Formula, Space group, System, Method, Remark, Result
NbWS₃Se, P3m1, "neutral V_Se, 24-atom supercell", PBE+D3(BJ), -, average nearest-neighbor outward relaxation at the defect site 0.118 Å; maximum atomic displacement in the host lattice 0.269 Å
TiSn₂S₃Se₃, R3, -, PBE+D3(BJ), -, heat of formation -0.64 eV per atom
indium metal, P6₃/mmc, -, optB88-vdW, -, DOS within ~0.2 eV of EF 0.449 states/eV per atom; average band velocity magnitude at EF 10.34 10⁵ m/s
IrCuAl4, I422, "neutral O interstitial, 24-atom cell", DFT-r2SCAN, -, maximum atomic displacement in the host lattice 0.146 Å
W4Te3Se5, -, sheet, DFT-PBEsol, -, heat of formation -0.37 eV per atom
BiSb3SeTe5, -, sheet, DFT-PBEsol, -, a 4.211 Å; b lattice parameter 7.297 Å; distance between the outermost atomic planes 7.362 Å
BaH₂GeO₄, I-42d, -, HSE06@PBE, -, calculated bandgap energy 6.14 eV
α-tin(II) oxide, P4/nmm, "freestanding sheet, 1 ML", SevenNet-l3i5 (machine-learned potential), doubtful: it includes the strain energy of another functional's geometry, heat of formation -1.26 eV per atom
CuBiSCl₂, Cmcm, "neutral Biᵢ, 30-atom supercell", PBE+D3(BJ), doubtful, net spin magnetisation per cell 0.271 Bohr magnetons; maximum spin magnetic moment on a single atom 0.069 Bohr magnetons
Ta2NbC3, I4/mmm, "neutral Nb vacancy, 30-atom cell, from the pure elements", SevenNet-0 (machine-learned potential), -, formation energy 3.11 eV
Ca₂In, Pnma, "(010)-oriented surface, t_film = 8.0 Å", DFT-r2SCAN, -, calculated bandgap energy 0.00 eV
monoclinic scandium sesquioxide, -, "neutral V_Sc (site 1 of 3), 30-atom supercell", DFT-PBE, -, maximum spin magnetic moment on a single atom 0.610 Bohr magnetons
YGaO3, R32, -, DFT-PBEsol, -, atomic volume 12.0 Å^3/atom
CoNiSi₂, Pmc2₁, "(010)-oriented surface, t_film = 5.8 Å", DFT-PBEsol, -, specific surface energy 3.32 J/m²
Ca₂SeTe, R3m, "(11-20)-oriented surface, t_film = 7.1 Å", HSE06@PBE, -, ionization potential 5.38 eV
Ti₂TaAl₃, Pmmm, -, DFT-PBEsol, -, a 2.808 Å; b lattice parameter 4.054 Å; cell length c 8.392 Å; density 6.216 g/cc; mean distance to the closest neighbouring atom 2.788 Å; minimum atomic pair distance r_min 2.788 Å
In₄Te₃S, -, freestanding sheet, HSE06@PBE, doubtful, ionization potential 5.56 eV
RuNiSi₂, P4/mmm, -, SevenNet-l3i5 (machine-learned potential), -, heat of formation -0.48 eV per atom
CdHg₃Se₄, P-42m, "neutral Cdᵢ, biaxially strained by -0.5% in the (001) plane, supercell of 32 atoms, pure-element chemical potentials", AM05, doubtful: it includes the strain energy of another functional's geometry, formation energy 1.01 eV
Hf₃SSe₅, P3m1, "Br_Se (site 1 of 5), on 1 of 20 sublattice sites", DFT (LDA), doubtful, net spin magnetisation per cell 0.002 Bohr magnetons; maximum spin magnetic moment on a single atom 0.001 Bohr magnetons
Zn₄SSeTe₂, Cm, -, SevenNet-l3i5 (machine-learned potential), without LO-TO splitting, highest optical phonon frequency at Γ 272 cm^-1
Zn₂SSe, R3m, -, DFT-PBE, -, a 3.953 Å; cell length c 19.39 Å; density 4.592 g/cc; mean distance to the closest neighbouring atom 2.390 Å; minimum atomic pair distance r_min 2.356 Å
BiSbI₆, P312, -, MACE-MPA-0+D3(BJ) (machine-learned potential), -, atomic volume 41.6 Å^3/atom
FeCo2, P-6m2, "(11-20) surface, 6.1 Å film", DFT-r2SCAN, -, net magnetic moment μ 2.16 μB per atom